When an O vacancy near the interface of SiO2 on the polar faces of GaN (3.0 Å into the amorphous SiO2 from interface 1, the Ga face, (0001), of GaN against SiO2, total charge 0, reaction: among the atoms of Si-Si + HF, a step that breaks Ga-F, Si-Si and O-H and forms Ga-H, Si-F and Si-F) is calculated with HISS (remark: one path at one site in one model; a more direct path may be much lower; more than one step, with one saddle converged; not checked against measurements), the TS energy referenced to the separated reactants, neutral site and gas-phase HF is 0.35 eV.
We ran DFT-r2SCAN on oxygen vacancy near the interface of silicon (001) with Si₄O₅N₂ (0.8 Å into the amorphous Si4O5N2 from interface 1, total charge 0, reaction: among the atoms of Si-Si + HF, a step that breaks F-H and forms Si-F and Si-H) (remark: one path at one site in one model; a more direct path may be much lower; an end point may not be fully relaxed; may include a change elsewhere in the stack; more than one step, with one saddle converged; not checked against measurements) and found that its TS energy referenced to the separated reactants, neutral site and gas-phase HF is 0.41 eV.
We ran RPBE on a regular Hf-O bond near the interface of amorphous HfO2 on monolayer MoS2 (2.1 Å into the amorphous HfO2 from interface 1, total charge 0, reaction: Hf-O + HF → Hf-F + H-O) (remark: one path at one site in one model; a doubtful saddle; no saddle lies above both ends; not checked against measurements) and found that its TS energy referenced to the separated reactants, neutral site and gas-phase HF is 1.15 eV.
We ran r²SCAN+rVV10 on a regular Al-Sn bond near the interface of amorphous Al2O3 on SnO(001) (0.7 Å into the SnO from interface 1, total charge 0, reaction: Al-Sn + HF → Al-F + H-Sn) (remark: one path at one site in one model; may include a change elsewhere in the stack; more than one step, with one saddle converged; not checked against measurements) and found that its TS energy referenced to the separated reactants, neutral site and gas-phase HF is 1.15 eV.
When regular network Si-O bond near the interface of a-SiO₂ with an a-La₂O₃ overlayer (2.7 Å into the amorphous SiO2 from interface 1, total charge 0, reaction: among the atoms of Si-O + HF, a step that breaks La-F, La-O, La-O, La-O, La-F, O-Si and O-H and forms La-O, La-O, La-O, La-O, La-H, O-H and Si-F) is calculated with HISS (remark: one path at one site in one model; a more direct path may be much lower; may include a change elsewhere in the stack; the top is that of the reactants' approach, before the bond breaks; not checked against measurements), the TS energy referenced to the separated reactants, neutral site and gas-phase HF is -0.38 eV.